Computed values

alpha-Al$_{2}$O$_{3}$, $\mathrm{Cu_{i}}$–$\mathrm{Ga_{Al}}$ pair, charge +2, spin 1/2, about C1 symmetry, nucleus: Ga with 6 O at 1.86 to 2.17 Å, part of the defect, 3.76 Å from the atom with the most spin | HSE06 (remark: the isotropic part lacks core polarization) | gallium-69 hyperfine parameter along the principal axis of weakest coupling: 3.82 MHz | intermediate-magnitude principal value of the ⁶⁹Ga hyperfine tensor: 4.02 MHz | ⁶⁹Ga A-tensor eigenvalue of largest magnitude: 7.77 MHz
β-Ga$_{2}$O$_{3}$, $\mathrm{Ca_{Ga}}$–$\mathrm{Be_{Ga}}$ pair, charge -1, spin 1/2, on the Ga site with 4 O at a mean 1.84 Å and the Ga site with 6 O at a mean 2.00 Å, about C1 symmetry, nucleus: Ga with 4 O at 1.84 to 1.87 Å, 2.92 Å from the atom with the most spin | HSE06 (remark: the isotropic part lacks core polarization) | gallium-69 hyperfine parameter along the principal axis of weakest coupling: -12.6 MHz | intermediate-magnitude principal value of the ⁶⁹Ga hyperfine tensor: -14.4 MHz | ⁶⁹Ga A-tensor eigenvalue of largest magnitude: -14.6 MHz
GaN, $\mathrm{Mo_{i}}$, charge +1, spin 1/2, about C3v symmetry, nucleus: Ga with 4 N at 1.93 to 1.95 Å, 3.78 Å from the atom with the most spin, mean of 3 alike | HSE06 (remark: the isotropic part lacks core polarization) | gallium-69 hyperfine parameter along the principal axis of weakest coupling: 24.4 MHz | intermediate-magnitude principal value of the ⁶⁹Ga hyperfine tensor: 24.7 MHz | ⁶⁹Ga A-tensor eigenvalue of largest magnitude: 29.9 MHz
4H-SiC (space group P63mc), Ga on Si's site next to interstitial H, 4H polytype, charge -1, spin 1/2, on the quasi-cubic site of Si, about Cs symmetry, nucleus: Ga with 4 C at 1.99 to 2.01 Å, part of the defect, 2.42 Å from the atom with the most spin | HSE06 (remark: this charge is never the stable one; the isotropic part lacks core polarization) | gallium-69 hyperfine parameter along the principal axis of weakest coupling: 70.3 MHz | intermediate-magnitude principal value of the ⁶⁹Ga hyperfine tensor: 70.5 MHz | ⁶⁹Ga A-tensor eigenvalue of largest magnitude: 81.7 MHz